- FeNTi2 (P4/nmm, no. 129): r²SCAN volume 11.2 Å³/atom
- BCN (Imm2, no. 44): r²SCAN volume 5.8 Å³/atom